- Cd4OS3 in Pmn21: r²SCAN r2SCAN electronic dielectric constant 5.58
- Ba3Lu2O6 (100) surface in I4/mmm, no. 139: r²SCAN surface formation energy 0.82 J m⁻²
- kesterite-type Cu2SiTe4Zn: HSE06 calculated direct gap Eg^dir 1.55 eV, calculated band-gap energy (incl. SOC) 1.20 eV, D_calc 5.63 g cm⁻³, energy relative to competing phases -11 meV/atom [experimental value: Cu2SiTe4Zn (tetragonal): density = 5.795 g/cm³ (from X-ray cell); Cu2SiTe4Zn (tetragonal, I-42m): band gap = 1.47 eV]
- Au3La2Sb in Pmm2, no. 25: r²SCAN+rVV10 direction-averaged CLTE at 300 K (full QHA with r2SCAN) 12.8 10⁻⁶/K, degree of cancellation of the positive thermal expansivity contribution by negative-γ phonon modes at T = 300 K (r2SCAN meta-GGA) 2 %
- Ag16Al8Ga7S32V in I-4, no. 82: r²SCANh heat of formation -0.82 eV per atom
- AgCuGaInTe4 in I-4, no. 82, H interstitial: the study of a defect (r²SCAN+rVV10, against HSE06's band edges) defect formation energy for a midgap Fermi level, minimized over the allowed atomic chemical potentials 1.91 eV
- CuO2Zr4 in P63/mmc, no. 194: r²SCAN average volume per atom 15.7 Å³/atom
- KErW2O8 in C2/c: r²SCAN rigidity modulus 44.5 GPa, Young modulus 117 GPa
- Nd2Sn2O7 in Fd-3m: r²SCAN0 D_calc 7.22 g cm⁻³, energy relative to competing phases -126 meV/atom
- Ag2CdO4 in I41/a, no. 88: r²SCAN heat of formation -0.47 eV per atom
- Nb2Co3Si in P63/mmc, compare: elements: GGA-PBEsol PBEsol band gap 0.00 eV
- Pd3Se8Ta2 in Pbam, no. 55: r²SCAN bulk modulus B0 25 GPa
- CaSn2O3 in Pcca: DD-r²SCANH with spin-orbit coupling DD-r2SCANH minimum direct gap minus fundamental gap 0.37 eV
- Ba2O11P2SeZn2 in P21/c, no. 14: r²SCAN average volume per atom 14.6 Å³/atom
- CuHf4Si3 in Pmm2, no. 25: r²SCAN+rVV10 elongation of the Wulff polyhedron 1.03, flatness of the minimum-surface-energy crystal shape 1.02, Wulff-averaged surface energy 2.093 J m⁻², 5 nm particle formation energy -0.447 eV per atom, Wadell sphericity of the Wulff polyhedron 0.90
- Co5Fe4Ge in C2/m, no. 12: r²SCAN net magnetic moment μ 2.07 μ_B/atom
- Ba7O32RbW8 in P1, no. 1: B3LYP largest local moment 0.51 Bohr magnetons, magnetization 0.01 T
- NOZr3 in R-3, no. 148, neutral N vacancy: r²SCAN total magnetic moment difference (cell with one vacancy minus perfect cell) 0.00 Bohr magnetons
- La2MoO5 in P4/m, (201) surface: r²SCAN+U energy of adsorption Ead of H bound to an anion -0.65 eV
- Ca4O19Ta6 in I23, no. 197, Na interstitial: the study of a defect (r²SCAN, against HSE06's band edges, with one trapped carrier's self-interaction removed) defect formation energy for a midgap Fermi level, minimized over the allowed atomic chemical potentials -1.78 eV, interstitial incorporation energy of sodium from its elemental phase, with the Fermi level at the centre of the band gap -2.71 eV
- CoNa4O3 in Cc, no. 9: r²SCAN+U rigidity modulus 22 GPa, Young modulus 58 GPa
- Ir8La16MnNi7O48 in P-1, no. 2: r²SCAN+U average volume per atom 12.5 Å³/atom
- Ge2Se6Si in I-42d, no. 122: G0W0 with spin-orbit coupling calculated band-gap energy 2.87 eV
- CsCuS3Te in P213, no. 198: HSE06 calculated direct gap Eg^dir 2.79 eV, calculated band-gap energy (incl. SOC) 2.65 eV [experimental value: CsCuS3Te (cubic): band gap = 2.15 eV]